First-principles data

1. near-interface Ge dangling bond (Ge_3 back-bonds) with added OH, GeO₂ on Ge(001), 1.5 Å on the germanium side of interface no. 2: HISS (remark: one site in one model; the site was built around H, so may be tight; a lower structure may be missing; not checked against measurements) E_b (positive if bound) relative to an isolated OH radical at fixed charge 0 3.72 eV, E_bind (> 0 for bound) with respect to free OH•, E_F at VBM(Ge) 3.72 eV, energy to remove the bound OH as a free radical, with E_F at mid-gap of Ge 3.53 eV, binding energy of OH relative to the free radical (positive = bound), Fermi energy at the Ge conduction band edge 3.06 eV
2. near-interface Ge dangling bond (Ge_3 back-bonds) with added OH, HfO₂ on Ge(001), bottom interface Ge(001)/HfO₂, no. 2, 0.6 Å on the Ge side: DFT-r2SCAN (remark: one site in one model; the site was built around H, so may be tight; a lower structure may be missing; the passivant also bonds to other atoms; a nearby site is lower; a lower state of another sort isn't counted; its depth differs with its charge; not checked against measurements) E_b (positive if bound) relative to an isolated OH radical at fixed charge 0 4.36 eV, E_bind (> 0 for bound) with respect to free OH•, E_F at VBM(Ge) 4.12 eV, energy to remove the bound OH as a free radical, with E_F at mid-gap of Ge 3.99 eV, binding energy of OH relative to the free radical (positive = bound), Fermi energy at the Ge conduction band edge 3.85 eV
3. Ge dangling bond (backed by two Si and one Ge) with added OH near the interface of SiO2 on relaxed Si0.5Ge0.5(001), within Si₀.₅Ge₀.₅, 0.5 Å from interface no. 2: HISS (remark: one site in one model; the site was built around H, so may be tight; a lower structure may be missing; not checked against measurements) E_b (positive if bound) relative to an isolated OH radical at fixed charge 0 3.78 eV, OH removal energy to a free OH radical with E_F at the Si₀.₅Ge₀.₅ valence-band maximum 3.78 eV, binding energy of OH relative to the free radical (positive = bound), Fermi energy at the Si₀.₅Ge₀.₅ gap centre 3.63 eV, E_b(OH) relative to the isolated OH radical, E_b > 0 if bound, E_F = E_C of Si₀.₅Ge₀.₅ 3.04 eV
4. regular Si-Si bond with added OH near the interface of SiO2 on Si0.75Ge0.25(001) strained to Si, within Si₀.₇₅Ge₀.₂₅, 1.6 Å from interface no. 1: DFT-r2SCAN (remark: one site in one model; a lower structure may be missing; its depth differs with its charge; not checked against measurements) E_b (positive if bound) relative to an isolated OH radical at fixed charge 0 2.48 eV